melt-quenched amorphous aluminum calcium oxide (Al0.57Ca0.43O1.285) / r2SCAN (remark: a learned potential made the glass) / static dielectric constant: 10.244
amorphous Ge46Te28Se26 / r2SCAN (remark: a learned potential made the glass) / static dielectric constant: 24.373